DFT results

rev-vdW-DF2 gives intermetallic Ca₂In in #62 a mean density of states in a window of roughly ±0.4 eV centred on EF of 0.783 states/eV per atom.
DFT (PBEsol) predicts that a substitutional magnesium impurity at the silver site in intermetallic LaAu₁₀Ag₂ in #2 (1 out of 4) has a mean density of states in a window of roughly ±0.4 eV centred on EF of 0.312 states/eV per atom.
HSE06 hybrid DFT gives a substitutional indium impurity at the silicon site in nickel silicide (NiSi) in #59 (1 out of 16) a mean density of states in a window of roughly ±0.4 eV centred on EF of 0.195 states/eV per atom.
HISS gives a neutral niobium-on-titanium antisite (site 3 of 3) in niobium titanium oxide (NbTi₃O₈) in #25 (24-atom supercell) a mean density of states in a window of roughly ±0.4 eV centred on EF of 0.240 states/eV per atom.
MS0 predicts that I substituting for Se (site 1 of 3) in MgZr4Se8 in C2/m (1 in 16) has a mean density of states in a window of roughly ±0.4 eV centred on EF of 0.384 states/eV per atom.
r2SCAN meta-GGA gives a neutral vacancy on the vanadium sublattice (site 3 of 7) in intermetallic V₁₅Co in #65 (32-atom supercell) a mean density of states in a window of roughly ±0.4 eV centred on EF of 1.323 states/eV per atom.
rev-vdW-DF2 gives the neutral nitrogen interstitial in intermetallic Au₅Cu₃Sn₈ in #156 (48-atom supercell) a mean density of states in a window of roughly ±0.4 eV centred on EF of 0.358 states/eV per atom.
DFT (PBEsol) gives a substitutional aluminum impurity at the nickel site in lanthanum nickel antimonide (LaNiSb₂) in #129 (25% Al doping) a mean density of states in a window of roughly ±0.4 eV centred on EF of 0.548 states/eV per atom.
r2SCAN meta-GGA predicts that Mo substituting for Fe in ScFeC2 in P4/nmm (1 in 8) has a mean density of states in a window of roughly ±0.4 eV centred on EF of 0.415 states/eV per atom, a degree of spin polarisation around EF of -22.06 %, a net μ_spin per cell of 9.164 Bohr magnetons and a largest local magnetic moment (spin contribution) of 1.790 Bohr magnetons.
r2SCAN meta-GGA gives intermetallic CaAgAl₆ in #123 a mean density of states in a window of roughly ±0.4 eV centred on EF of 0.224 states/eV per atom.
DFT (PBEsol) predicts that a substitutional indium impurity at the palladium site in Co₃PdSiGe₃ in #8 (1 out of 4) has a mean density of states in a window of roughly ±0.4 eV centred on EF of 0.561 states/eV per atom.
TM gives CrAg3S4 in I-42m a mean density of states in a window of roughly ±0.4 eV centred on EF of 0.379 states/eV per atom, a degree of spin polarisation around EF of 64.75 % and a largest local magnetic moment (spin contribution) of 1.298 Bohr magnetons.
HSE06 hybrid DFT predicts that intermetallic TaZn₂ in #194 (remark: doubtful: the average over energy may be far from the value at the Fermi level itself, and can even change the other way) has a mean density of states in a window of roughly ±0.4 eV centred on EF of 0.401 states/eV per atom.
DFT (PBEsol) predicts that a neutral vacancy on the aluminum sublattice (10-fold site) in intermetallic BaFe₂Al₉ in #191 (24-atom supercell) has a mean density of states in a window of roughly ±0.4 eV centred on EF of 0.576 states/eV per atom.
DFT (PBEsol) predicts that zirconium selenide (ZrSe₂) in #12 has a mean density of states in a window of roughly ±0.4 eV centred on EF of 0.257 states/eV per atom, a Hill shear modulus of 45.13 GPa, a Young's modulus (Voigt–Reuss–Hill average) of 115.4 GPa, a Poisson's ratio from the Hill-averaged bulk and shear moduli of 0.279, an isotropic aggregate VP of 4.699 km s⁻¹ and a transverse elastic wave velocity in the polycrystal of 2.603 km s⁻¹.
HSE06 hybrid DFT gives a neutral vacancy on the titanium sublattice in intermetallic TiV₄Mo₃ in #123 (32-atom supercell) a mean density of states in a window of roughly ±0.4 eV centred on EF of 0.895 states/eV per atom.
DFT (PBEsol) gives a substitutional silicon impurity at the arsenic site in Al₂PAs in #187 (1 out of 9) a mean density of states in a window of roughly ±0.4 eV centred on EF of 0.221 states/eV per atom.
DFT-LDA gives intermetallic VMo₁₁ in #71 a mean density of states in a window of roughly ±0.4 eV centred on EF of 0.616 states/eV per atom.
HSE06 hybrid DFT predicts that a substitutional mercury impurity at the gallium site (site 1 of 3) in intermetallic Sr₂Au₃CuGa₄ in #21 (1 out of 12) has a mean density of states in a window of roughly ±0.4 eV centred on EF of 0.364 states/eV per atom.
r2SCAN+SOC gives a neutral vacancy on the gallium sublattice (5-fold site) in intermetallic YCu₂Ga₂ in #129 (30-atom supercell) a mean density of states in a window of roughly ±0.4 eV centred on EF of 0.480 states/eV per atom.
HSE06 hybrid DFT gives barium arsenide (Ba₄As) in #221 a mean density of states in a window of roughly ±0.4 eV centred on EF of 0.874 states/eV per atom, a Hill shear modulus of 10.22 GPa, a Young's modulus (Voigt–Reuss–Hill average) of 25.52 GPa, a stiffness matrix element C11 of 36.54 GPa, a stiffness matrix element C12 of 7.09 GPa and a stiffness matrix element C44 of 7.97 GPa.
DFT (PBEsol) predicts that a neutral Xe interstitial in NiAu2Sb6 in P-31m (27-atom cell) has a mean density of states in a window of roughly ±0.4 eV centred on EF of 0.440 states/eV per atom.
DFT (PBEsol) predicts that a neutral Cu-on-Si antisite in TiCuGeSi in P4/nmm (32-atom cell) has a mean density of states in a window of roughly ±0.4 eV centred on EF of 0.482 states/eV per atom.
DFT (PBEsol) gives hafnium niobium titanium oxide (HfNb₂TiO₈) in #5 a mean density of states in a window of roughly ±0.4 eV centred on EF of 0.551 states/eV per atom and a largest local magnetic moment (spin contribution) of 0.477 Bohr magnetons.